Simulation summary

We ran DFT (r2SCAN) on Cu₂CdSiSe₃S [#8] and found that its compression modulus is 70 GPa. When Ba₂CuO₃ [#71] is calculated with r2SCAN+U, the compression modulus is 91 GPa. We ran DFT (r2SCAN) on Li₂CuTaSe₄ [#111] and found that its compression modulus is 15 GPa. When Hf₄AsN₄Br₂ [#166] is calculated with r2SCAN+rVV10, the compression modulus is 79 GPa.